{"formula": "the reaction CH3OH* → CH2OH* + H* on Ru(10-15) precovered with 1.2 chd per nm²", "case": "1.69 nm² cell, chd: 1,3-cyclohexadiene", "xc": "optB88-vdW//rev-vdW-DF2", "remark": "the same calculation in rev-vdW-DF2 missed its lab check on clean surfaces' barriers; any barrier to entering the layer is left out", "TS energy vs. gas-phase reactant [eV]": -0.18}
{"formula": "reaction Rh(EtCp)(chd)* → Rh(cyclo[C(CHCH3)CHCHCHCH])(chd)* + H* on Rh(111) precovered with 7.6 CO per nm²", "case": "1.57 nm² cell, chd: 1,3-cyclohexadiene", "xc": "r²SCAN+rVV10//rev-vdW-DF2", "remark": "the same calculation in rev-vdW-DF2 missed its lab check on clean surfaces' barriers; any barrier to entering the layer is left out; the slab's lower magnetic state isn't used", "TS energy vs. gas-phase reactant [eV]": -2.27}
{"formula": "the reaction H2* → 2 H* on Ir(211) precovered with 9.1 O per nm²", "case": "1.09 nm² cell", "xc": "RPBE//rev-vdW-DF2", "remark": "the layer has a lower arrangement that the search missed; the search may have missed a lower arrangement of the layer; the saddle is mainly another motion than the bond's breaking", "TS energy vs. gas-phase reactant [eV]": 0.39}
{"formula": "reaction MoO2(acac)2* → MoO(acac)2* + O* on Mo(110) precovered with 9.1 NH per nm²", "case": "1.75 nm² cell, acac: acetylacetonate", "xc": "rev-vdW-DF2", "remark": "this method missed its lab check on clean surfaces' barriers; the layer has a lower arrangement that the search missed; the barrier may be too high, as the path starts above the reactants' lowest state; the layer rearranges into a higher form than its reference, and a lower one may exist; any barrier to entering the layer is left out", "TS energy vs. gas-phase reactant [eV]": -2.47}